According to PBEsol+D3(BJ), the Ge_Ga defect (site 1 of 2) in Ga₄Al₃P₇ [Imm2] (1 of 8 replaced) (remark: doubtful: it includes the strain energy of another functional's geometry) has a substitutional energy of 1.38 eV.

According to DFT-r2SCAN, the Bi_Te defect (site 1 of 5) in Cd₆STe₅ [P3m1] (1 of 15 replaced) (remark: doubtful: the moment doesn't fit the electron count, so bands are partly filled on this k-mesh) has a calculated largest gap near EF of 0.286 eV and a calculated HOMO-LUMO energy gap ΔEHL of 0.000 eV.

At the r2SCAN+SOC level, Ta substituting for Hf (next to 9 Hf, 1 Mo and 4 Pd) in Hf4MoPd [P4/mmm] (1 in 16) (remark: doubtful: it includes the strain energy of another functional's geometry) shows a substitutional energy of 0.50 eV.

According to SG4, Sc4RuPd2Zn [C2/m] has an average DOS within approximately ±0.4 eV of the Fermi level of 0.604 states/eV per atom.

According to DFT-HSE06, Ir3Rh15Al16Ga2 [C2/m] (close pair) has an average DOS within approximately ±0.4 eV of the Fermi level of 0.232 states/eV per atom.

According to DFT-r2SCAN, the Zn_In defect in Mg₂NbIn [P4/mmm] (1 of 8 replaced) has an average DOS within approximately ±0.4 eV of the Fermi level of 0.375 states/eV per atom.

At the DFT-r2SCAN level, the (101) Hg₂SiS₄ surface [I4̄2m] (10.1 Å slab) shows a surface energy of 0.15 J/m^2.

According to DFT-r2SCAN, ordered Cd₀.₇₅Hg₀.₂₅Se [Pm] has a unit-cell parameter a of 7.097 Å, a cell length b of 4.351 Å and a lattice parameter c of 7.524 Å.

At the TM level, the N_B defect in W₂B [I4/mcm] (1 of 8 replaced) (remark: doubtful: it includes the strain energy of another functional's geometry) shows a substitutional energy of 2.96 eV.

At the DFT (LDA) level, the (001) surface of TiNbSb [P4/nmm] (17.6 Å film) (remark: doubtful: it includes the strain energy of another functional's geometry) shows a surface energy of 3.12 J/m^2.

According to mBEEF, the (112̄0) NbCu₂ surface [P6/mmm] (6.4 Å slab) has a workfunction of 4.73 eV.

According to DFT-r2SCAN, PtTeSeS3 [P-1] has a calculated VBM–CBM gap of 0.25 eV.

At the vdW-DF2 level, the (001) Ti₂NbGe₆ surface [C222] (6.7 Å slab) shows an average DOS within approximately ±0.2 eV of the Fermi level of 1.028 states/eV per atom.

At the DFT-PBEsol level, the As_Hf× defect in YHfCoAs₂ [P6₃mc] (vs. pure elements, 30 atoms/cell) shows a formation enthalpy of 2.72 eV.

At the DFT-HSE06 level, the (010) surface of Rh6NiAl5 [Cmmm] (12.6 Å film) shows an average DOS within approximately ±0.2 eV of the Fermi level of 0.213 states/eV per atom, a spin polarisation near the Fermi level of -4.52 % and a maximum spin magnetic moment on a single atom of 1.359 Bohr magnetons.

According to DFT-HSE06, the (110) Ti₄Pt₅Zn surface [P4/mmm] (7.9 Å slab) has an average DOS within approximately ±0.2 eV of the Fermi level of 0.580 states/eV per atom.

At the DFT (LDA) level, the Ru_Al defect in B2 FeAl (1 of 16 replaced) shows an average DOS within approximately ±0.4 eV of the Fermi level of 1.199 states/eV per atom, a spin polarisation near the Fermi level of -36.41 % and a maximum spin magnetic moment on a single atom of 0.633 Bohr magnetons.

At the rVV10 level, the As_S defect in TaPt₂SSe₅ [P3m1] (1 of 4 replaced) shows an average DOS within approximately ±0.4 eV of the Fermi level of 0.327 states/eV per atom.

At the DFT-HSE06 level, the At_Ag× defect in Ca₂AgO₆At [R3] (40 atoms/cell) shows a calculated largest gap near EF of 0.745 eV and a calculated HOMO-LUMO energy gap ΔEHL of 0.000 eV.

According to PET-MAD-S 1.6 (machine-learned potential), Si8CGe7 [Pm] has a bulk modulus B0 of 86 GPa.

At the BEEF-vdW level, the Al_In× defect (5-fold site) in ordered In₁.₅Al₀.₅O₃ [P6̄m2] (30 atoms/cell) shows a calculated largest gap near EF of 1.458 eV and a calculated HOMO-LUMO energy gap ΔEHL of 1.458 eV.

According to N12-SX, the Hf_Rh× defect in HfZr₂Rh₂NiAl₃ [Cm] (27 atoms/cell) has an average DOS within approximately ±0.4 eV of the Fermi level of 0.372 states/eV per atom.

At the DFT-PBEsol level, the Ag_Ta defect in TaPd₂ [Immm] (1 of 9 replaced) shows a substitutional energy of 1.43 eV.

At the DFT-r2SCAN level, the Rh_Sn defect in rutile SnO₂ (1 of 16 replaced) shows a substitutional energy of 3.40 eV.

According to DFT-HSE06, the v_Cd× defect (6-fold site) in CdZnSiO₄ [Cm] (28 atoms/cell) has a calculated largest gap near EF of 2.893 eV, a calculated HOMO-LUMO energy gap ΔEHL of 0.000 eV and a maximum spin magnetic moment on a single atom of 0.340 Bohr magnetons.

According to DFT-PBEsol, the (100) VGeSb surface [P4/nmm] (7.2 Å slab) has an average DOS within approximately ±0.2 eV of the Fermi level of 0.659 states/eV per atom, a spin polarisation near the Fermi level of -6.82 % and a maximum spin magnetic moment on a single atom of 1.484 Bohr magnetons.

According to DFT-PBEsol, the (110) CoPtNi₂Al₂ surface [P4mm] (4.0 Å slab) has a surface energy of 1.94 J/m^2.

At the DFT-HSE06 level, Ca₂InGaPN [Imm2] (remark: doubtful: it includes the strain energy of another functional's geometry) shows a formation energy of -0.60 eV atom⁻¹.

According to DFT-PBEsol, K₂SnI₆ [P2₁/c] (remark: doubtful) has a harmonic mean of the directional hole effective masses of 2.047 m₀.

According to r2SCAN+SOC, the Cu_Pd× defect (site 3 of 3) in Pd₅CuGa₆ [C2/m] (vs. pure elements, 36 atoms/cell) (remark: doubtful: it includes the strain energy of another functional's geometry) has a formation enthalpy of 1.05 eV.

According to WC, AgAlSe₂ [R3̄m] (remark: doubtful: it includes the strain energy of another functional's geometry) has a formation energy of -0.51 eV atom⁻¹.

At the DFT-r2SCAN level, the v_O× defect (next to 1 Mn, 1 Sb and 1 Sn) in MnSn₂SbO₈ [Cmmm] (vs. pure elements, 24 atoms/cell) shows a formation enthalpy of 3.52 eV.